We ran r2SCAN on ordered W₀.₅Mo₀.₅Rh₂ (No. 12) and found that its heat of formation is -0.2 eV per atom.

When Sr₂PtCu₃Ga₄ (No. 115) is calculated with r2SCAN, the volume per atom is 19 Å³/atom.

When NaTl₂SnBr₅ (No. 36) is calculated with r²SCAN+rVV10, the volume per atom is 33 Å³/atom.

We ran r²SCAN+rVV10 on Ga₂S₃ (No. 109) and found that its me* in the ab plane is 0.49 m0 and its electron mass parallel to the c-axis is 0.55 m0.

We ran r2SCAN on HoWC₂ (No. 62) and found that its color coordinate L* is 74, its a* (CIELAB colour) is 1, its CIE b* is 3 and its CIELAB chroma C* is 4.

We ran r2SCAN on HfW2Fe9 (R-3m) and found that its electronic density of states N(EF) with SO coupling is 0.62 per eV per atom and its cohesive energy with SOC is 5.15 eV per atom.

When Y6BiAs2S3 (C2/m) is calculated with r2SCAN, the plasma energy ħω_p is 3.63 eV, the root-mean-square Fermi velocity is 6.13 ×10⁵ m/s, the figure of merit ρ0λ is 23.9 ×10⁻¹⁶ Ω m², the ħω_p,min is 3.05 eV, the largest intraband plasma frequency is 4.22 eV and the product of resistivity and electron mean free path along the most favourable axis is 18.8 ×10⁻¹⁶ Ω m².

We ran r2SCAN on LaAu3F12 (R-3c) and found that its electron effective mass for density of states calculations is 16 m0, its conduction band effective density of states Nc at 300 K is 1.7e+21 cm^-3, its energy distance from the lowest conduction band to the next is 0.00 eV, its mh* is 14 m0, its density-of-states mass md* for holes is 14 m0 and its effective valence band density of states (300 K) is 1.3e+21 cm^-3.